Calculated properties

| formula | space group | system | functional | remark | result |
|---|---|---|---|---|---|
| HfVMnSi2 | C2/m | - | PBEsol | - | density of electronic states g(E) within roughly 0.4 eV on either side of the Fermi level 0.820 states/eV per atom; DOS spin polarization near E_F 1.00 %; isotropic shear modulus μ (Hill approximation) 80.59 GPa; Hill-averaged Young's modulus 209.6 GPa; highest phonon frequency at q = 0 for the cell used in the calculation 497.2 1/cm; largest atomic spin magnetic moment 0.058 μ_B |
| InZn5Zr6 | Immm | (001) surface plane, 6.5 Å slab | HSE06 | - | calculated energy gap 0.00 eV |
| GaInAsSb | P4mm | (110) surface plane, 10.8 Å slab | r2SCAN+SOC | - | vacuum work function 4.32 eV |
| VCuMgO4 | Cmcm | Hf_V center, 1 out of 4 | r2SCAN | - | lattice parameter along the a axis 5.747 angstrom; lattice parameter b 8.675 angstrom; lattice parameter c 6.383 angstrom; mean dopant–neighbour distance over the 4 closest atoms 1.938 angstrom; relative change in volume per atom 3.645 % |
| Zn4CdTe5 | Cm | - | HSE06 | - | volume per atom 30.2 A^3/atom |
| Al7Ag2La2Sr | C2/m | neutral V_Al center (6-fold site), 36 atoms per supercell, pure elements as reference | PET-OMAD-S (machine-learned potential) | - | E_form 1.24 eV |
| MoWSTe3 | P3m1 | neutral S_Te center (site 6 of 6), 48-atom host supercell | HSE06 | - | calculated widest DOS gap near the Fermi level E_F 0.292 eV; calculated energy of the lowest unoccupied state relative to the highest occupied state 0.292 eV |
| MoV2Nb8 | C2/m | (100) surface plane, 7.5 Å slab | r2SCAN+SOC | - | vacuum work function 3.99 eV |
| ZrTiZn4Al10 | P-1 | - | HSE06 | - | volume per atom 16.6 A^3/atom |
| AuCu3-type GaPu3 | - | - | PET-OMat-S (machine-learned potential) | not the ground state | volume per atom 22.5 A^3/atom |
| Ni4Pt5Fe4 | P-1 | neutral Fe_Pt center (next to 4 Fe and 8 Pt), 26-atom host supercell | r2SCAN | - | average nearest-neighbor outward relaxation at the defect site -0.026 angstrom; maximum host-atom displacement Δr_max 0.042 angstrom |
| AlPt2Co3 | P4/mmm | (110) surface plane, 7.6 Å slab | r2SCAN | - | mean NN distance 2.538 angstrom; slab thickness between the outermost nuclei 5.962 angstrom; shortest interatomic distance 2.465 angstrom |
| Zn4Cd3O7 | Cm | - | r2SCAN | - | lattice parameter along the a axis 14.63 angstrom; lattice parameter b 3.345 angstrom; lattice parameter c 8.282 angstrom |
| GaCuPdHf | F-43m | (110) surface plane, 4.4 Å slab | r2SCAN+SOC | - | surface energy 1.61 J m-2 |
| Al4Ga4AsSb7 | Cm | - | PET-MAD-S 1.6 (machine-learned potential) | - | formation energy -0.27 eV per atom |
| CuAgHf2 | P4mm | Zn_Ag center, 1 out of 8 | HSE06 | - | substitution energy E_sub -0.06 eV |
| La3Ga3Al8 | Immm | Si substituting for Ga (10-fold site), 1 in 9 | LDA | - | density of electronic states g(E) within roughly 0.4 eV on either side of the Fermi level 0.356 states/eV per atom |
| Cu6AgPt | P4/mmm | - | r2SCAN+SOC | - | density of electronic states g(E) within roughly 0.4 eV on either side of the Fermi level 0.277 states/eV per atom |
| Fe5Pt4Pd | P2/m | Al substituting for Fe (next to 4 Fe, 2 Pd and 6 Pt), 1 in 20 | PET-OMat-S (machine-learned potential) | - | substitution energy E_sub -1.54 eV |
| NiPt2Cs2Se4 | Fmmm | - | PBEsol+U | - | calculated energy gap 0.81 eV |
| Mg2Sc2Pt3 | R-3m | (11-20) surface, 9.1 Å film | LDA | doubtful: it includes the strain energy of another functional's geometry | surface energy 1.60 J m-2 |
| Nb3ZrC2N2 | P4/mmm | - | PET-OMat-S (machine-learned potential) | - | elastic stiffness constant C44 111.5 GPa; Poisson's ratio (Hill) 0.270; isotropic aggregate V_P 7.829 km s⁻¹; transverse wave speed c_T in a polycrystalline solid 4.393 km s⁻¹; elastic Debye temperature θ_D 643.7 K |
| YMg6Ca2 | P6/mmm | (11-20) surface plane, 13.6 Å slab | r2SCAN | - | vacuum work function 3.67 eV |
| HfZr2Ru3 | P4/mmm | W substituting for Hf, 1 in 4 | PBEsol | - | substitution energy E_sub 2.46 eV |
| Zn2Ca2SrSi2 | R-3m | (11-20) surface plane, 4.2 Å slab | HSE12s | - | calculated energy gap 0.00 eV |
| Ni2ZrMg | Amm2 | (010) surface plane, 6.7 Å slab | LDA | - | vacuum work function 3.92 eV |
| Nb5ScHf2C8 | P1 | close dopant pair | PET-MAD-S 1.6 (machine-learned potential) | - | pair interaction energy E_int (negative values indicate attraction) -0.091 eV |
| In4Pt | P4/nbm | (101) surface plane, 8.5 Å slab | HSE06 | doubtful: it includes the strain energy of another functional's geometry | surface energy 0.64 J m-2 |
| C54 titanium disilicide | Fddd | Ag_Ti center, 1 out of 12 | PBEsol | - | density of electronic states g(E) within roughly 0.4 eV on either side of the Fermi level 0.368 states/eV per atom |
| Ge2Si7C | R3m | - | PBEsol | - | formation energy 0.21 eV per atom |
| gallium(II) sulfide (GaS) | R-3m | Hf_Ga center, 1 out of 14 | HSE06+D3(BJ) | doubtful: it includes the strain energy of another functional's geometry | substitution energy E_sub 1.01 eV |
| TaHf2Se6 | R-3 | - | r2SCAN+D3(BJ) | - | formation energy -1.30 eV per atom |